Computed values

Q: What does r²SCAN's harmonic phonons give for Sr2CdTeO6 in P21/c?
A: The fixed-lattice zero-point renormalisation (ZPR) of the bandgap using r2SCAN phonons is -430 meV and the band gap renormalization at room temperature (fixed lattice, r2SCAN phonons) is -565 meV.

Task: estimate the r²SCAN's harmonic phonons result for rhombohedral PbCaSe2 in No. 166.
Answer: fixed-lattice zero-point renormalisation (ZPR) of the bandgap using r2SCAN phonons -69 meV and band gap renormalization at room temperature (fixed lattice, r2SCAN phonons) -138 meV

Task: estimate the r²SCAN's harmonic phonons result for hexagonal delafossite ScCuO2.
Answer: fixed-lattice zero-point renormalisation (ZPR) of the bandgap using r2SCAN phonons -290 meV and band gap renormalization at room temperature (fixed lattice, r2SCAN phonons) -372 meV